{"formula": "La2OSn", "sg": "P4/nmm", "case": "(001) slab, t_film = 9.2 Å", "xc": "DFT-PBEsol", "surface energy [J/m2]": 0.49}
{"formula": "CsRbSbTl", "sg": "Imm2", "xc": "DFT-r2SCAN", "elastic Debye temperature [K]": 105.3}